* C8H8N8O7 (space group P-1): r2SCAN + spin-orbit coupling r2SCAN band gap with spin-orbit coupling 2.28 eV
* BiRhS (space group P213): r2SCAN + spin-orbit coupling r2SCAN band gap with spin-orbit coupling 0.45 eV
* Li2BaCl4 (space group I-42d): r2SCAN + spin-orbit coupling r2SCAN band gap with spin-orbit coupling 6.27 eV
* C16H12N2NiO8S4 (space group P-1): r2SCAN + spin-orbit coupling r2SCAN band gap with spin-orbit coupling 1.28 eV
* K3NaBe2H8 (space group P-3m1): r2SCAN + spin-orbit coupling r2SCAN band gap with spin-orbit coupling 4.97 eV
* C15H13ClN4O4 (space group P-1): r2SCAN + spin-orbit coupling r2SCAN band gap with spin-orbit coupling 2.99 eV
* Fr2KScBr6 (space group Fm-3m): r2SCAN + spin-orbit coupling r2SCAN band gap with spin-orbit coupling 3.62 eV
* Rb3Tl3CaCl8 (space group R-3m): r2SCAN + spin-orbit coupling r2SCAN band gap with spin-orbit coupling 4.06 eV